DFT results

| crystal | symmetry | system | theory | result |
|---|---|---|---|---|
| monoclinic ordered Sn0.5Ge0.5 | Cm | - | AM05 | density of states within about 0.4 eV of the Fermi level 0.097 states/eV per atom |
| tetragonal ZrNbSi2As2 | P4mm | - | r2SCAN-L | density of states within about 0.4 eV of the Fermi level 0.281 states/eV per atom |
| hcp In | P63/mmc | - | vdW-DF3-opt1 | density of states within about 0.4 eV of the Fermi level 0.461 states/eV per atom |
| hexagonal Zr5Pb3O | P63/mcm | F on the O site, 1 of 4 replaced | r2SCAN | density of states within about 0.4 eV of the Fermi level 0.527 states/eV per atom |
| hexagonal ordered TaAs0.4P0.6 | P-6m2 | - | HSE06 | density of states within about 0.4 eV of the Fermi level 0.116 states/eV per atom |
| trigonal Sc3PdCu8 | P3m1 | neutral antisite Pd on the Sc sublattice (next to 12 Cu and 4 Sc), 36-site supercell | HSE06 | density of states within about 0.4 eV of the Fermi level 0.446 states/eV per atom |
| Ba2TiFeO6 | Fm-3m | Mo substituting for Ti, 1 in 4 | HSE06 | density of states within about 0.4 eV of the Fermi level 0.112 states/eV per atom; spin polarisation near the Fermi level 84.93 %; net spin moment of the cell 18 μB; largest spin moment on one atom 4.030 μB |
| tetragonal Pd3CuGa2 | P4/mmm | Au on the Cu site, 1 of 4 replaced | HISS | density of states within about 0.4 eV of the Fermi level 0.272 states/eV per atom |